Simulation summary

Compound, Space group, Case, Theory, Energy relative to the unstrained cell [meV/atom], "Mean in-plane stress, positive in tension [GPa]"
β-tridymite SiO2, P63/mmc, -1.2% biaxial strain in the (0001) plane, PBEsol, 4.655, -3.435